Calculated properties

Formula & Functional & Remark & Result \\
\hline
surface reaction CH₃OH(ads) + Cl(ads) → CH₃O(ads) + HCl(ads) on Mo(110) & harmonic transition-state theory on rev-vdW-DF2 & this method missed its lab check on barriers; probably too high; no saddle, and the path may rise further & log10 of the forward rate constant in s⁻¹ (200 °C, per site at unit coverages) 1.2; log10 of the forward rate constant in s⁻¹ (300 °C, per site at unit coverages) 3.4; log10 of the forward rate constant in s⁻¹ (400 °C, per site at unit coverages) 5.0; log10 of the backward rate constant in s⁻¹ (300 °C, per site at unit coverages) 9.8 \\
reaction cyclo[C(C(C)(CH))CHCHCCHCH]* → CHCHC(C(C)(CH))CHCHC* on Ru(10-11) & harmonic transition-state theory on RPBE//rev-vdW-DF2 & - & log10 of the forward rate constant in s⁻¹ (200 °C) 2.8; log10 of the forward rate constant in s⁻¹ (300 °C) 4.7; log10 of the forward rate constant in s⁻¹ (400 °C) 6.0; log10 of the backward rate constant in s⁻¹ (300 °C) 1.3 \\
elementary step CCN* + * → CN* + C* on Rh(111) & harmonic transition-state theory on RPBE//rev-vdW-DF2 & - & log10 of the forward rate constant in s⁻¹ (200 °C) -2.9; log10 of the forward rate constant in s⁻¹ (300 °C) -0.2; log10 of the forward rate constant in s⁻¹ (400 °C) 1.7; log10 of the backward rate constant in s⁻¹ (300 °C, per site at unit coverages) 2.6 \\